DFT results

interstitial H near the interface of amorphous Al2O3 on amorphous InGa3Zn2O8, 4.1 Å into the amorphous Al2O3 from interface 2, bonded to 1 O at charge +1, bonded to 2 Al at charge -1 / HISS (remark: one site in one model; shallow levels aren't counted) / stable charge across the gap of amorphous InGa3Zn2O8: 1 e
near-interfacial H_i defect in an a-HfO2/a-InGa3Zn2O8 stack, 0.9 Å into the amorphous InGa3Zn2O8 from interface 2, bonded to 1 O at charge +1, bonded to 1 Hf + 2 Zn at charge -1 / hybrid DFT (HSE06) (remark: one site in one model; shallow levels aren't counted) / stable charge across the gap of amorphous InGa3Zn2O8: 1 e